Simulation summary

Task: estimate the AM05 result for La2NiZn [Amm2] (+3% biaxial strain in the (001) plane).
Answer: electronic density of states near the Fermi level (within about 0.2 eV) 1.029 states/eV per atom, average Fermi velocity 2.410 10⁵ m/s, energy relative to the unstrained structure 7.511 meV/atom and mean in-plane normal stress in the tension-positive convention 1.959 GPa

Task: estimate the DFT (PBEsol) result for Pt5GaP [P4/mmm, no. 123] (under uniaxial strain of -3% in the [110] direction).
Answer: electronic density of states near the Fermi level (within about 0.2 eV) 0.189 states/eV per atom, energy relative to the unstrained structure 15.72 meV/atom and uniaxial tensile stress (negative in compression) -11.73 GPa

Q: What does DFT (PBEsol) give for MgZr3Cu2NiAl2 [Amm2, no. 38]?
A: The electronic density of states near the Fermi level (within about 0.2 eV) is 0.694 states/eV per atom, the VRH shear modulus G is 57.41 GPa, the Young's modulus (Voigt–Reuss–Hill average) is 148.9 GPa, the Poisson's ratio from the Hill-averaged bulk and shear moduli is 0.297, the vL (polycrystal) is 5.744 km/s and the polycrystalline transverse sound velocity is 3.087 km/s.

Task: estimate the WC result for Y3Ru2In [P4/mmm, no. 123] (+2% biaxial strain parallel to (110), zero out-of-plane strain).
Answer: electronic density of states near the Fermi level (within about 0.2 eV) 0.563 states/eV per atom